alpha-diplatinum silicide by HSE06 -> DOS within ~0.2 eV of E<sub>F</sub> 0.205 states/eV per atom, ⟨v<sub>F</sub>⟩ 12.60 10⁵ m/s
NbAu5 (Cmmm), +1% biaxial strain in the (001) plane by HSE06 -> DOS within ~0.2 eV of E<sub>F</sub> 0.568 states/eV per atom, E(ε) − E(0) 0.772 meV per atom, mean in-plane stress σ<sub>∥</sub> (positive = tensile) 0.751 GPa